- MgSO3·5H2O [P1]: r²SCAN+rVV10 compression modulus 37 GPa
- Ba4Sm4Zn2Ni2Mn2Fe2O21 [P-4m2]: r²SCAN compression modulus 150 GPa
- monoclinic NaSbSe₂ [C2/c]: r²SCAN+rVV10 compression modulus 26 GPa
- hexagonal Cu₃FeSc₂Rh₂O₉ [P-6m2]: r²SCAN+U compression modulus 177 GPa